formula; symmetry; theory; result
rocksalt potassium hydride; -; r²SCAN+rVV10; calculated E_gap 3.8 eV
tetragonal BAlP₂; No. 115; GGA-PBEsol; volume per atom 16 Å3/atom